Calculated properties

Crystal	Symmetry	Case	Method	Remark	Result
α-Al2O3	R-3c	Mg on Al's site next to N on O's site, charge +3, spin 1/2, about C1 symmetry	PBEsol on HSE06 geometries	-	N↑ − N↓ summed over all Al atoms 0.04 electrons; N↑ − N↓ summed over all Mg atoms 0.01 electrons; N↑ − N↓ summed over all N atoms 0.58 electrons; N↑ − N↓ summed over all O atoms 0.38 electrons
Si2Cl6/CoSi(100) adsorption system (Co/Si-terminated, 3.4 CO/nm² preadsorbed)	-	cell cross-section 1.17 nm^2	optB88-vdW//rev-vdW-DF2	the same calculation in rev-vdW-DF2 missed its lab check on clean surfaces; an adsorbed state may be short-lived	change in adsorption energy relative to the clean surface (positive = weaker binding) 0.56 eV
otherwise clean GaAs(001)-c(4×4)α	-	reaction AsH3(g) + Cl* → AsH2* + HCl(g) (exchange with a surface group; the molecule's H atom bonds to the surface group's Cl atom, and the rest of the molecule stays on the surface) at a surface Ga atom, an adjacent As H-terminated, middle dimer in its block, cell 1.28 nm²	r2SCAN+rVV10	not checked against measurements; a lower path may exist; the barrier may be largely the molecule's release from another site	transition-state energy relative to the adsorbed state 1.53 eV; ETS relative to separated reactants 0.85 eV; energy barrier of the reverse surface reaction, from adsorbed products 0.21 eV
Si(100)-(2×1), with one H on each dimer atom	-	reaction Si-H* + SiH3(NiPr2) → Si-NiPr2* + SiH4 (ligand's swap with surface hydrogen), 1.18 nm² cell	r2SCAN+rVV10	-	final length of the Si-N bond formed in the reaction 1.77 Å
otherwise H-terminated Ge(001)-(2×1)	-	reaction Br* + H* → HBr(g) (recombinative desorption) at facing atoms of two dimer rows (Ge-Br and Ge-H), periodic surface cell, 2.56 nm²	RPBE//r2SCAN+rVV10	r2SCAN+rVV10 missed its lab check on barriers; a spin crossing wasn't calculated; its electronic state is in doubt	energy barrier of the reverse surface reaction, from adsorbed products 0.02 eV; overall kinetic barrier for reaction and desorption (largest cumulative climb between any state and a later one) 2.11 eV
H-covered GaN(000-1) surface	-	reaction SiH2(g) + H* → SiH3* (insertion in a surface bond) at a surface N atom, H adatoms at 0.75 per surface atom, 1.05 nm² cell	r2SCAN+rVV10	not checked against measurements	transition-state energy relative to the adsorbed state 2.93 eV; reverse barrier 3.35 eV
zinc-blende InSb	F-43m	interstitial Ni	r2SCAN+rVV10 with HSE06 band edges	an unsure finite-size correction; a lower state may be missing; spin-orbit coupling matters here, and is left out; less sure for a partly filled d or f shell; this method missed its lab check	(+/0) defect level above the top of the valence band 0.28 eV; (+/0) defect level below the bottom of the conduction band 0.08 eV
zincblende AlAs	F-43m	H interstitial, μ_tot(q = +1) = 0 μB, μ_tot(q = 0) = 1 μB	HISS + one-dimensional multiphonon theory with HSE06 coupling	one charge is never the lowest (negative U); one vibration describes it poorly; from an extrapolated curve; such values missed their lab check badly, and real capture can be far faster	σn(T = 300 K) for direct multiphonon capture of an electron at a defect of charge +1 9e-15 cm²
GaN (space group P63mc) doped with 2.7×10²¹ cm⁻³ In (6.25% of the Ga sublattice)	-	periodic dopants in charge state q = 0, undoped lattice parameters from r2SCAN, w/o SOC	HSE06 on r2SCAN geometries	not checked against measurements	doping-induced valence band edge shift (aligned at the host cores) 0.065 eV; spectral weight retained by the valence band edge 91 %; percentage contribution of indium to the valence band maximum (VBM) 4.3 %; ΔE_CBM (doped minus undoped, host cores aligned) -0.075 eV; Bloch spectral weight of the CB edge 99 %; In character at the bottom of the conduction band 4.6 %
gaseous SiCl(NHMe)	-	name: chloro(methylamido)silicon	binary-encounter-Bethe (BEB) theory on G0W0 levels//ωB97X-D3(BJ)	not checked against measurements	electron-impact TICS at 10 eV 0.106 Å²; electron-impact TICS at 12 eV 0.739 Å²; electron-impact TICS at 15 eV 2.34 Å²; electron-impact TICS at 20 eV 5.25 Å²; electron-impact TICS at 30 eV 9.16 Å²; electron-impact TICS at 50 eV 12.1 Å²
O diffusion along the Σ19 (116)[1-10] symmetric tilt grain boundary in bcc Mo	-	-	r²SCAN	this method missed its lab check	activation energy for diffusion along [1-10] (including any defect formation energy) 0.78 eV; activation energy for diffusion along [33-1] (including any defect formation energy) 2.67 eV
RhSi	Pnma	Ta substituting for Si	optB86b-vdW on r2SCAN geometries	not checked against measurements	solution energy of Ta relative to bulk Ta and bulk Si 2.07 eV
bare RuO2(110) surface	-	ordered monolayer of the phosphonic acid C6H7O3P (R-PO(OH)2 → RPO3H* + H*, R = phenyl, H* on a surface anion), surface density 5.1 molecules per nm², 2 in each cell	BEEF-vdW on rev-vdW-DF2 geometries	not checked against measurements; r2SCAN+rVV10's magnetism here may be an artefact; not every molecule is bonded to the surface; protons moved, so the layer isn't quite the equation's product; without spin, though the layer may be magnetic	monolayer formation energy per molecule from the uncoated substrate and the vapor (negative values favorable) -1.71 eV
2H-MoSe2	-	Fe interstitial	r2SCAN+rVV10	-	nearest-neighbour Fe–Se distance, charge state +2 2.53 Å; nearest-neighbour Fe–Se distance, charge state +1 2.27 Å; nearest-neighbour Fe–Se distance, charge state 0 2.23 Å; nearest-neighbour Fe–Se distance, charge state -1 2.22 Å
amorphous oxide of In and Zn in the atomic ratio 1:2	-	In atom (bonded to 5 O; 2.65 Å from the defect) at an O vacancy holding two H (charge +2; as one H on metal and a hydroxyl; the missing O was bonded to 2 In and 2 Zn; nearest metals In at 2.1 Å, Zn at 2.1 Å, Zn at 2.4 Å, In at 2.8 Å and Zn at 3.0 Å)	HSE06 on r2SCAN geometries	such values missed their lab check, which had only other elements; a learned potential made the glass	nuclear quadrupole interaction constant C_Q(¹¹⁵In) -304 MHz
PtAl2	Fm-3m	diffusion of interstitial F, HF/H2 atmosphere at 1 bar per gas, treated as a dilute solid solution with no compound precipitation	PBEsol + harmonic transition-state theory on rescaled r2SCAN geometries and vibrations	not checked against measurements; the lowest interstitial has a host atom off its site, which may take a high barrier to reach; in the undisturbed crystal it would dissolve less, bind to vacancies more strongly and perhaps move faster; an unconverged hop may be higher; reaching this path from the most stable site may cost more	log10 permeability in atoms/(m·s) at 100 °C 1.6; log10 permeability in atoms/(m·s) at 400 °C 8.9; log10 permeability in atoms/(m·s) at 800 °C 12.4